{"compound": "amorphous Al2O3 surface bearing 7.2 OH groups per nm²", "system": "reaction O-H* + Ru(EtCp)2 → O-Ru(EtCp)* + EtCpH (Ru(EtCp)2 = bis(ethylcyclopentadienyl)ruthenium) at a full inhibitor layer of aniline (bound by aniline + OH* → C6H6N* + H2O; 4.5 per nm²), 1.11 nm² supercell, gas pressure 10 Pa", "method": "transition-state theory on optB88-vdW//r²SCAN+rVV10", "remark": "not checked against measurements; from a constrained structure, not a true saddle; one patch of a glass that a learned potential made; the slab has a lower form; with estimated vibrations", "log10(k/s⁻¹) from the adsorbed state at 250 °C": -76.2}